{"formula": "AlBPSb", "sg": "#156", "case": "(0001)-plane biaxial strain: -1%", "xc": "SCAN0", "theoretical smallest direct gap [eV]": 2.818}
{"formula": "Ba4TeO3", "sg": "#221", "xc": "DFT-r2SCAN", "remark": "doubtful: the cell and its end members may not have kept one structure", "energy of mixing from BaO and BaTe in the Fm-3m structure [meV/atom]": 556.4}
{"formula": "ordered Ba0.5Ca0.5ZnGe", "sg": "#164", "xc": "DFT-r2SCAN", "remark": "without LO-TO splitting", "highest zone-center phonon frequency [cm⁻¹]": 214}
{"formula": "beta-Ga2O3", "sg": "#12", "experiment": "band gap = 4.6 eV (β)", "xc": "GW (G0W0@r²SCAN)", "theoretical band gap [eV]": 4.55}
{"formula": "Sr3Cr2O6", "sg": "#139", "xc": "DFT-PBEsol", "theoretical band gap [eV]": 0.00}
{"formula": "ordered Cd0.5Zn0.5In2O4", "sg": "#160", "xc": "DFT-r2SCAN", "lowest optical phonon at the zone centre (negative if imaginary) [cm⁻¹]": 80.81, "mean lattice thermal conductivity at 300 K [W/(m K)]": 8.368, "lattice thermal conductivity across the c axis at 300 K [W/(m K)]": 9.016, "lattice thermal conductivity along the c axis at 300 K [W/(m K)]": 7.071, "mean lattice thermal conductivity at 300 K with a single isotope of each element [W/(m K)]": 8.403}
{"formula": "NaLuS2", "sg": "#166", "case": "(0001)-plane biaxial strain: -1.5%", "xc": "AM05", "energy relative to the unstrained cell [meV/atom]": 3.985, "mean in-plane stress, positive in tension [GPa]": -1.972}
{"formula": "Ti2HgIBr3", "sg": "Cm", "xc": "DFT-r2SCAN", "remark": "doubtful: the gap is so narrow that the bands may be inverted", "hole mass (harmonic mean over directions) [m_e]": 1.756}
{"formula": "Gd3RbNa2S6", "sg": "#12", "xc": "DFT-PBEsol", "lattice constant a [Å]": 6.969, "lattice constant b [Å]": 12.07, "lattice constant c [Å]": 7.363, "density [g/cm³]": 4.497, "mean distance to the nearest neighbour [Å]": 2.801, "β of the conventional cell [°]": 108.4}
{"formula": "BaCuGe", "sg": "#187", "xc": "DFT (LDA)", "density of states within about 0.2 eV of the Fermi level [states/eV per atom]": 0.816, "mean Fermi velocity [10⁵ m/s]": 3.534}
{"formula": "CaAuLiGe2", "sg": "#119", "xc": "PET-OMat-S (machine-learned potential)", "shear modulus (Hill average) [GPa]": 31.65, "Young's modulus (Hill average) [GPa]": 80.96, "elastic constant C11 [GPa]": 91.31, "elastic constant C12 [GPa]": 34.26, "elastic constant C13 [GPa]": 47.82, "elastic constant C33 [GPa]": 115.5}
{"formula": "HfSnPt2Se8", "sg": "#10", "xc": "rVV10", "volume [Å³ per atom]": 24.3}